Calculated properties

r2SCAN+rVV10 gives Ag2TcI6 in R-3 a silver 4d occupation number per atom of 9.9, a mean energy of the filled silver 4d states measured from the valence band edge of -2.91 eV, a technetium 4d occupation number per atom of 5.5, a mean energy of the filled technetium 4d states measured from the valence band edge of -3.09 eV, an iodine 5p occupation number per atom of 5.3 and a mean energy of the filled iodine 5p states measured from the valence band edge of -2.41 eV. DFT-r2SCAN gives K4ZrO4 in #2 a potassium 3p occupation number per atom of 6.0, a mean energy of the filled potassium 3p states measured from the valence band edge of -12.18 eV, a zirconium 4d occupation number per atom of 2.1, a mean energy of the filled zirconium 4d states measured from the valence band edge of -1.43 eV, an oxygen 2p occupation number per atom of 5.1 and a mean energy of the filled oxygen 2p states measured from the valence band edge of -0.75 eV.